{"formula": "In3Al2GaS6 (indium aluminum gallium sulfide)", "case": "2D slab", "xc": "HSE06", "remark": "doubtful: it includes the strain energy of another functional's geometry", "energy of mixing from InGaS2 and InAlS2 as such sheets [meV/atom]": -4.036}